| Formula | Space group | Theory | Remark | Highest zone-center phonon [cm⁻¹] |
|---|---|---|---|---|
| tetragonal Ga1 Lu1 O4 Sr1 | I4mm | MACE-MPA-0 (machine-learned potential) | without LO-TO splitting | 708 |